Calculated properties

BiSeO (I4/mmm), +2% uniaxial strain along [001], other dimensions held; PET-OMat-S (machine-learned potential); strain-induced change in total energy: 2.739 meV atom⁻¹; longitudinal stress in uniaxial tension (+) or compression (−): 2.033 GPa